According to r²SCAN, the (100) surface plane of Ti-Rh-Zn compound TiRh5Zn2 in I4/mmm, #139 (film 9.8 angstroms in thickness) has a surface energy of 2.25 J/m².
At the LDA level, the (101) surface plane of Rb2PoCl6 in I4/m, #87 (film 6.0 angstroms in thickness) (remark: doubtful: it includes the strain energy of another functional's geometry) shows a surface energy of 0.10 J/m².
According to r²SCAN, the (100) surface plane of uranium borocarbide (UBC) in Cmcm, #63 (film 7.2 angstroms in thickness) has a surface energy of 2.83 J/m².
According to PBEsol, the (110) surface of MgGa2 in I4/mmm (6.4 Å film) has a surface energy of 0.65 J/m².
At the HSE06 level, the (100) surface plane of Ti-Nb-Zn compound Ti4Nb4Zn in I4/mmm, #139 (film 18.7 angstroms in thickness) (remark: doubtful: it includes the strain energy of another functional's geometry) shows a surface energy of 2.15 J/m².
According to r²SCAN, the (100) surface plane of rubidium calcium chloride (RbCaCl3) in P4/mbm, #127 (film 3.7 angstroms in thickness) has a surface energy of 0.31 J/m².
According to SevenNet-l3i5 (machine-learned potential), the (010) surface plane of Co-Cu-Al compound Co5CuAl6 in Cmmm, #65 (film 18.2 angstroms in thickness) has a surface energy of 1.74 J/m².
According to EAM (force field), the (11-20) surface plane of Co-Ni-Cu compound CoNi3Cu3 in R3m, #160 (film 4.9 angstroms in thickness) has a surface energy of 1.93 J/m².
According to LDA, the (10-11) surface plane of cesium nonachlorodibismuthate (Cs3Bi2Cl9) in P321, #150 (film 10.8 angstroms in thickness) (remark: doubtful: it includes the strain energy of another functional's geometry) has a surface energy of 0.17 J/m².
At the r²SCAN level, the (100) surface of Eu2CN2Cl2 in C2/m (14.2 Å film) shows a surface energy of 0.79 J/m².
At the PBEsol level, the (110) surface plane of Fe-Ir compound Fe4Ir in I4/m, #87 (film 4.6 angstroms in thickness) shows a surface energy of 2.99 J/m².
At the SevenNet-l3i5 (machine-learned potential) level, the (0001) surface plane of YBiO3 (yttrium bismuth oxide) in R-3, #148 (film 4.9 angstroms in thickness) shows a surface energy of 1.18 J/m².
At the LDA level, the (010) surface of In2B2PAs3 in Cm (9.3 Å film) (remark: doubtful: it includes the strain energy of another functional's geometry) shows a surface energy of 0.40 J/m².
At the r²SCAN level, the (100) surface plane of rubidium copper trichloride (RbCuCl3) in I4/mmm, #139 (film 6.8 angstroms in thickness) shows a surface energy of 0.20 J/m².
At the PET-OMat-S (machine-learned potential) level, the (010) surface plane of Y-Ru-Rh compound Y6RuRh5 in Cmmm, #65 (film 14.3 angstroms in thickness) shows a surface energy of 1.22 J/m².
At the HSE06 level, the (100) surface plane of Sc-Ru-Co compound Sc4RuCo in I422, #97 (film 9.4 angstroms in thickness) (remark: doubtful: it includes the strain energy of another functional's geometry) shows a surface energy of 1.12 J/m².
According to r²SCAN+rVV10, the (110) surface of NbRu2Al in P4/mmm (4.4 Å film) (remark: doubtful: it includes the strain energy of another functional's geometry) has a surface energy of 2.68 J/m².
At the r²SCAN level, the (100) surface of HfTiSi in P4/nmm (11.2 Å film) shows a surface energy of 2.41 J/m².
According to r²SCAN+rVV10, the (100) surface plane of Ti-Co-Pd compound Ti2Co2Pd in P4/mbm, #127 (film 6.7 angstroms in thickness) has a surface energy of 2.57 J/m².
According to HSE06, the (001) surface plane of SrCa2Te3 (strontium calcium telluride) in Immm, #71 (film 6.8 angstroms in thickness) has a surface energy of 0.73 J/m².
According to EAM (force field), the (010) surface plane of Pt-Ag compound PtAg in Pmmn, #59 (film 9.4 angstroms in thickness) (remark: doubtful: the cells may differ in a second way, such as a distortion that only some of them made, so their differences needn't come from the stated change) has a surface energy of 1.53 J/m².
At the GAM level, the (110) surface of BaYIn2 in P4/mmm (5.5 Å film) (remark: doubtful: it includes the strain energy of another functional's geometry) shows a surface energy of 0.70 J/m².
At the PET-OMat-S (machine-learned potential) level, the (110) surface plane of Ru-Co-Ni compound RuCo4Ni3 in Pmm2, #25 (film 10.1 angstroms in thickness) shows a surface energy of 2.05 J/m².
At the r²SCAN level, the (001) surface plane of CdGa2SnO6 (cadmium gallium tin oxide) in C2/c, #15 (film 5.5 angstroms in thickness) shows a surface energy of 0.82 J/m².
According to MACE-MPA-0 (machine-learned potential), the (11-20) surface plane of Co-Ni-Cu compound Co4NiCu in P3m1, #156 (film 3.7 angstroms in thickness) has a surface energy of 2.36 J/m².
According to BLYP, the (010) surface plane of Ag2AsSe3 in Imm2, #44 (film 6.0 angstroms in thickness) (remark: doubtful: it includes the strain energy of another functional's geometry) has a surface energy of 0.15 J/m².
At the r²SCAN+D3(BJ) level, the (010) surface plane of Y-Au-Sn compound Y6Au5Sn in Cmmm, #65 (film 15.2 angstroms in thickness) shows a surface energy of 1.25 J/m².
According to PBEsol, the (110) surface plane of NaSrAs (sodium strontium arsenide) in F-43m, #216 (film 7.6 angstroms in thickness) has a surface energy of 0.57 J/m².
According to PET-OMat-S (machine-learned potential), the (001) surface of Ni4InSn6 in I-42m (9.4 Å film) has a surface energy of 0.52 J/m².
According to r²SCAN+SOC, the (10-11) surface plane of Ca-Mg-Y compound Ca3Mg4Y2 in P-3m1, #164 (film 12.9 angstroms in thickness) (remark: doubtful: it includes the strain energy of another functional's geometry) has a surface energy of 0.81 J/m².
According to OFR2, the (11-20) surface of MoPd2 in R-3m (11.0 Å film) (remark: doubtful: it includes the strain energy of another functional's geometry) has a surface energy of 1.99 J/m².
According to r²SCAN+SOC, the (100) surface plane of Sc-Zr-Ti-Al compound ScZrTiAl in P4/nmm, #129 (film 10.4 angstroms in thickness) has a surface energy of 1.63 J/m².